Compound & Symmetry & Case & Functional & Result \\
\hline
orthorhombic TiIn(001) surface & Pmma, No. 51 & thickness t = 10.2 Å & mTASK & electronic density of states near the Fermi level (within about 0.2 eV) 1.097 states/eV per atom \\
tetragonal KNaSmTaO5 & P4/nmm, No. 129 & - & r²SCAN & V/N 14.8 Å^3/atom \\